Simulation summary

- amorphous HfO₂ surface with an OH density of 6.7 nm⁻², reaction HfCl4 → HfCl3* + Cl* at a full inhibitor layer of butyl(dimethylamino)dimethylsilane (bound by SiMe2(nBu)(NMe2) + H* → SiC6H15* + C2H7N; 2.5 per nm²), less one molecule per cell,, lateral cell area 1.19 nm², under 10 Pa of gas: transition-state theory on ωB97M-V//r²SCAN+rVV10 (remark: not checked against measurements; an unconfirmed saddle; one patch of a glass that a learned potential made; the product can fall back, so it assumes a further step that takes 1 s; with estimated vibrations) log10 of the net rate per site in s⁻¹, ignoring competing reactions (150 °C) -6.2, log10 of the net rate per site in s⁻¹, ignoring competing reactions (250 °C) -4.1, log10 of the net rate per site in s⁻¹, ignoring competing reactions (350 °C) -3.4